Simulation summary

Task: estimate the r²SCAN result for K2ReF6 (Fm-3m, #225).
Answer: net magnetic moment 0.00 μB per atom

Task: estimate the r²SCAN result for PaCo2Si2 (I4/mmm).
Answer: net magnetic moment 0.23 μB per atom

Q: What does r²SCAN give for CsFeTiO4 (Cc)?
A: The net magnetic moment is 0.00 μB per atom.

Task: estimate the r2SCAN+D4 result for (C4H6O2)(Cl2) (P-1, #2).
Answer: net magnetic moment 0.00 μB per atom

Q: What does r2SCAN+rVV10 give for Rb2NaAu3Bi2 (R3m, #160)?
A: The net magnetic moment is 0.00 μB per atom.

Q: What does r2SCAN+U give for Sr4Fe2Ti2O11 (Cmmm, #65)?
A: The net magnetic moment is 0.00 μB per atom.

Task: estimate the r2SCAN+rVV10 result for CsRbO (R3m, #160).
Answer: net magnetic moment 0.00 μB per atom

Task: estimate the r²SCAN result for ZnFe2TcO6 (R-3, #148).
Answer: net magnetic moment 0.00 μB per atom

Q: What does r²SCAN give for La3Ni (Pnma, #62)?
A: The net magnetic moment is 0.09 μB per atom.

Q: What does r²SCAN give for IrCd2 (P4/mmm)?
A: The net magnetic moment is 0.00 μB per atom.

Task: estimate the r²SCAN result for Ta4Re3Si (I4/mcm, #140).
Answer: net magnetic moment 0.00 μB per atom

Task: estimate the r2SCAN+rVV10 result for CsGeIBr2 (P4mm, #99).
Answer: net magnetic moment 0.00 μB per atom

Task: estimate the PBE result for CsLi3F4 (P-62c, #190).
Answer: net magnetic moment 0.00 μB per atom

Q: What does r2SCAN+U give for K2BaCoO4 (I-42m)?
A: The net magnetic moment is 0.62 μB per atom.

Q: What does PBE give for HfMnSi (P-62m, #189)?
A: The net magnetic moment is 0.00 μB per atom.

Task: estimate the r2SCAN+rVV10 result for Be3HCl5 (C2/m, #12).
Answer: net magnetic moment 0.00 μB per atom

Q: What does PBE give for RbSnBi (Pnma, #62)?
A: The net magnetic moment is 0.00 μB per atom.

Task: estimate the r²SCAN result for Li3Co2Ga4 (P-3m1, #164).
Answer: net magnetic moment 0.00 μB per atom

Task: estimate the PBE result for Dy2MgPd2 (P4/mbm, #127) (remark: 4f moments left out).
Answer: net magnetic moment 0.00 μB per atom

Task: estimate the r2SCAN+U result for Ag2CrReO6 (R-3, #148).
Answer: net magnetic moment 0.00 μB per atom

Task: estimate the PBE result for SrSiB2O6 (Ama2, #40).
Answer: net magnetic moment 0.00 μB per atom

Q: What does HSEsol give for KSr4O4F (I4/m, #87)?
A: The net magnetic moment is 0.00 μB per atom.

Task: estimate the r2SCANh result for Ca2HfTiO6 (R3, #146).
Answer: net magnetic moment 0.00 μB per atom

Task: estimate the PBE result for Cr2NiSi6 (C222, #21).
Answer: net magnetic moment 0.00 μB per atom

Q: What does PBE give for MgMnO2(OH)2 (C2/m)?
A: The net magnetic moment is 0.00 μB per atom.

Task: estimate the r²SCAN result for SrRhF7 (P-1, #2) (remark: the magnetic order is undecided).
Answer: net magnetic moment 0.22 μB per atom

Q: What does r²SCAN give for RbOH (P21/m, #11)?
A: The net magnetic moment is 0.00 μB per atom.

Q: What does r²SCAN give for LiSn4S8 (P-3m1)?
A: The net magnetic moment is 0.00 μB per atom.

Task: estimate the r²SCAN result for La2B3C5 (Amm2, #38).
Answer: net magnetic moment 0.00 μB per atom

Task: estimate the r2SCAN+rVV10 result for La2HfN2Te2 (I4/mmm, #139).
Answer: net magnetic moment 0.00 μB per atom

Task: estimate the r²SCAN result for Ta2TcB2 (P4/mbm, #127).
Answer: net magnetic moment 0.00 μB per atom

Q: What does r²SCAN give for Hf2Ni3Si8 (Amm2, #38)?
A: The net magnetic moment is 0.00 μB per atom.